First-principles data

the study of doping limits (r2SCAN+rVV10, against HSE06's band edges) predicts that CaSnN2 in R-3m has a Fermi-level limit for hole doping, measured upward from the top of the valence band of 0.85 eV and an EC − EF at the n-type doping limit of 0.68 eV.
the study of doping limits (r2SCAN+rVV10, against HSE06's band edges) gives InGa2AlAs4 in Pmn2_1 a Fermi-level limit for hole doping, measured upward from the top of the valence band of -0.77 eV and an EC − EF at the n-type doping limit of -0.33 eV.
the study of doping limits (r2SCAN, against HSE06's band edges) gives LiHoO2 in P2_1/c a Fermi-level limit for hole doping, measured upward from the top of the valence band of 1.38 eV and an EC − EF at the n-type doping limit of 0.45 eV.
the study of doping limits (r2SCAN+rVV10, against HSE06's band edges) gives LiLaTe2 in P3m1 a Fermi-level limit for hole doping, measured upward from the top of the valence band of 1.24 eV, an EC − EF at the n-type doping limit of -0.17 eV and a min(n-type doping limit below CBM, p-type doping limit above VBM) of -0.17 eV.
the study of doping limits (r2SCAN+rVV10, against HSE06's band edges) gives Cd4Zn4SeS7 in P1 a Fermi-level limit for hole doping, measured upward from the top of the valence band of -0.24 eV, an EC − EF at the n-type doping limit of -0.27 eV and a larger of the n-type and p-type doping limits of -0.24 eV.
the study of doping limits (r2SCAN, against HSE06's band edges) predicts that cadmium carbodiimide in R-3m has a Fermi-level limit for hole doping, measured upward from the top of the valence band of 0.53 eV, an EC − EF at the n-type doping limit of 1.03 eV and a larger of the n-type and p-type doping limits of 1.03 eV.
the study of doping limits (r2SCAN+rVV10, against HSE06's band edges) gives CaTbAlTe4 in Pnma a Fermi-level limit for hole doping, measured upward from the top of the valence band of 0.76 eV, an EC − EF at the n-type doping limit of 0.45 eV and a min(n-type doping limit below CBM, p-type doping limit above VBM) of 0.45 eV.
the study of doping limits (r2SCAN, against HSE06's band edges) predicts that NaCu3Sn2O6 in C2/m has a Fermi-level limit for hole doping, measured upward from the top of the valence band of -0.31 eV and an EC − EF at the n-type doping limit of -0.14 eV.